First-principles data

We ran r²SCAN with HSE06 band edges on AlN(10-10) contacted by La2Ni3 (remark: this method failed its lab check) and found that its electron barrier is 2.75 eV and its hole barrier is 2.85 eV.

When Rh(001) on a LaAlO3(11−20) substrate is calculated with r²SCAN+rVV10 with HSE06 band edges, the electron barrier is 2.06 eV.

When H-terminated diamond(110) contacted by Ti3Ga is calculated with r²SCAN with HSE06 band edges (remark: this method failed its lab check), the electron barrier is 4.89 eV and the hole barrier is 0.40 eV.

When TiGe2 on AlAs(001) is calculated with r²SCAN with HSE06 band edges (remark: this method failed a lab check: a barrier's change between two contacts on one III–V crystal; this method failed a lab check: a barrier's change between two nitrides or other such compounds on Si or Ge), the electron barrier is 0.86 eV and the hole barrier is 1.13 eV.

When Ag(111) on a MgWO4(010) substrate is calculated with r²SCAN+rVV10 with HSE06 band edges, the electron barrier is 1.05 eV.

When MoSi2 on Si(001), with segregated Ti is calculated with r²SCAN with HSE06 band edges (remark: this method failed its lab check), the electron barrier is 0.55 eV and the hole barrier is 0.57 eV.

When LaH2 on 4H-SiC(000-1) is calculated with r²SCAN with HSE06 band edges (remark: this method failed its lab check), the electron barrier is 1.94 eV and the hole barrier is 1.19 eV.

When a film of YGe(010) on CsGeI3(11-20) is calculated with r²SCAN+rVV10 with HSE06 band edges (remark: this method failed a lab check: a barrier's change between two metals on one substrate), the electron barrier is 0.72 eV and the hole barrier is 0.35 eV.

We ran r²SCAN with HSE06 band edges on CaSi on H-terminated diamond(110) (remark: this method failed its lab check) and found that its electron barrier is 4.02 eV and its hole barrier is 1.27 eV.

We ran r²SCAN+rVV10 with HSE06 band edges on a film of TaO2(100) on Sr4As2O(001) (remark: this method failed a lab check: a barrier's change between two metals on one substrate) and found that its electron barrier is 0.74 eV and its hole barrier is 1.01 eV.

When Zr(0001) on Hf-ended SrHfO3(101) (orthorhombic perovskite structure) is calculated with r²SCAN+rVV10 with HSE06 band edges, the electron barrier is 1.42 eV.

When 3C-SiC(100) contacted by Ti3Pd5 is calculated with r²SCAN with HSE06 band edges (remark: this method failed its lab check), the electron barrier is 0.37 eV and the hole barrier is 1.86 eV.